Simulation summary

BiSrS2F (#129), two-dimensional (2D) nanosheet, 2 layers
functional: HSE06@PBE
valence band maximum below the vacuum level: 5.38 eV

BiSnSbS4, two-dimensional (2D) nanosheet
functional: DFT (PBEsol)
remark: doubtful
valence band maximum below the vacuum level: 5.85 eV

InGaS2 (P-3m1), sheet, 3 layers
functional: HSE06@PBE
remark: doubtful
valence band maximum below the vacuum level: 6.57 eV

GeSiO4 (#65), (010) surface plane, 15.3 Å film
functional: DFT (PBE)
valence band maximum below the vacuum level: 7.83 eV

CoMnF4, (100) slab, about 10 Å thick ({110} on the underlying tetragonal axes), with Cl for the outermost F
functional: PBE+U
valence band maximum below the vacuum level: 5.86 eV

indium(II) selenide, two-dimensional (2D) nanosheet
functional: PBE0@PBE
valence band maximum below the vacuum level: 6.81 eV

B4P3N, two-dimensional (2D) nanosheet
functional: DFT (PBE)
valence band maximum below the vacuum level: 5.27 eV

SiGe (#187), (0001) surface plane, 19.4 Å film, hydrogen-capped
functional: DFT (r2SCAN)
valence band maximum below the vacuum level: 4.41 eV

Hg2SSe (#156), (11-20) surface plane, 8.5 Å film
functional: DFT (PBEsol)
valence band maximum below the vacuum level: 5.53 eV

silicon(IV) oxide, (010) slab, about 9 Å thick
functional: DFT (PBE)
valence band maximum below the vacuum level: 6.61 eV

rock-salt magnesium selenide (#225), (001) surface plane, 13.6 Å film
functional: HSE06@PBE
valence band maximum below the vacuum level: 5.85 eV

InGaN2 (Cm), (010) surface, 6.7 Å film
functional: PBE0@PBE
valence band maximum below the vacuum level: 6.57 eV

In3PAsSb (#156), (11-20) surface plane, 6.5 Å film
functional: DFT (PBEsol)
valence band maximum below the vacuum level: 4.92 eV

MoWS2Te2 (#8), two-dimensional (2D) nanosheet, 1 layer
functional: r2SCAN+D3(BJ)
valence band maximum below the vacuum level: 5.22 eV

RuWO4 (#113), (001) surface plane, 11.3 Å film
functional: DFT (r2SCAN)
valence band maximum below the vacuum level: 5.72 eV

vacancy-ordered double perovskite cesium hexabromostannate(IV), (111) surface plane, 18.7 Å film
functional: DFT (PBEsol)
valence band maximum below the vacuum level: 6.24 eV